Computed values

| crystal | case | method | remark | result |
|---|---|---|---|---|
| bare Cu(111) | surface Cu atom (bonded to 9 Cu, and to C of the adsorbate; 0.2 Å above the adsorbate-free surface's top heavy atom; one of 2 alike) beside the adsorbed product of the step Mo(CO)6 → Mo(CO)5* + CO*, coverage 1.14 per nm² | r²SCAN on r²SCAN+rVV10 geometries | the product may have lower forms | ground-state QTAIM charge of Cu 0.06 e; q_Bader(Cu) with the core hole (hole charge included) 0.55 e |
| a-MoO3 with 4.1 OH/nm² (Mo native oxide model) | tricarbonyl(2,3-dimethylbutadiene)ruthenium adsorbed, 1.46 nm² surface unit cell | transition-state theory on HSE06-D3(BJ)//r²SCAN+rVV10 | not checked against measurements; an electron probably moves on adsorption; one patch of a glass that a learned potential made | Arrhenius activation energy of molecular desorption at 250 °C 0.74 eV; common logarithm of k_des in s⁻¹ for the molecularly adsorbed species leaving intact at 150 °C 9.7; common logarithm of k_des in s⁻¹ for the molecularly adsorbed species leaving intact at 250 °C 11.4; common logarithm of k_des in s⁻¹ for the molecularly adsorbed species leaving intact at 350 °C 12.6 |
| amorphous Ta2O5 | one H2O molecule | r²SCAN+rVV10 | not checked against measurements; a learned potential made the glass; for the intact gas, which may also react with the glass | solution energy E_sol at the lowest-energy site (gas-phase reference, negative = bound, median over 5 simulation cells) -1.11 eV; median of the minimum-energy-site solution energies of 5 cells (ZPVE included, free gas as reference, negative means bound) -0.98 eV |
| the gas-phase reaction Si(OCH3)3(CH2CH2CH3) + B(OH)(OSiH3)2 → Si(OCH3)2(CH2CH2CH3)(OB(OSiH3)2) + CH3OH | second reactant: a molecular model of boron's hydroxyl; surface modeled: silica | ωB97M-V//ωB97X-D3(BJ) | not checked against measurements | ΔH_rxn at 298 K -9.2 kJ/mol; reaction free energy ΔG at 100 °C and 1 bar -2.1 kJ/mol; reaction free energy ΔG at 200 °C and 1 bar 0.5 kJ/mol; reaction free energy ΔG at 300 °C and 1 bar 3.3 kJ/mol; reaction free energy ΔG at 400 °C and 1 bar 6.1 kJ/mol |
| a-SiO2 (4.1 OH/nm²) | reaction OH* + imidazole → N2C3H3* + H2O, 1.45 nm² periodic slab, gas held at 10 Pa | transition-state theory on optB88-vdW//r²SCAN+rVV10 | r2SCAN+rVV10 missed its lab check on sticking probabilities; one patch of a glass that a learned potential made; the adsorbed and transition states count from slightly different forms of the surface; the reference surface relaxed to a lower form; the slab has a lower form | Arrhenius activation energy for reaction from the adsorbed state (250 °C) 2.03 eV; log k (base 10, k in s⁻¹) for the surface reaction from the adsorbed state at 250 °C -8.2 |
| *HCO → *CO + *H over Ir(111) | - | RPBE//rev-vdW-DF2 | - | intrinsic activation energy of the surface step, from the adsorbed reactant 0.36 eV |
| gas-phase reaction Al(N(CH3)2)I2 → AlI2 + N(CH3)2 | - | a collision-limit estimate on ωB97M(2)//PBE0-D3(BJ) with Lindemann falloff | not checked against measurements | upper-limit log10 k (k in s⁻¹) at 300 °C with 100 Pa of N2 as bath gas -15.0 |
| Si–Ge bond cleavage in Si(GeH3)(OH)2-GeH3 (a cluster model of SiGe) by HF2⁻ in aqueous solution | no further explicit waters, etchant at 1 mol/L, associative path | ωB97M-V/SMD//B3LYP-D4 | this method missed its lab check; with so few waters the separated reactants lie too high, so the etchant seems too reactive | relative electronic energy of the pre-reactive complex (separated reactants set to zero) -47.4 kJ/mol; electronic energy of the first transition state (Si-F bond formation) relative to the separated reactants -14.1 kJ/mol; electronic energy of formation of the first intermediate (adduct) from the isolated reactants -36.5 kJ/mol; electronic energy of TS2 (Si-Ge bond cleavage) relative to the separated reactants -25.7 kJ/mol; relative electronic energy of the second intermediate (bond cleaved, new group at the center, separated reactants set to zero) -27.0 kJ/mol; electronic energy change from the separate reactants to transition state 3 (2 hydrogen transfers) -19.9 kJ/mol |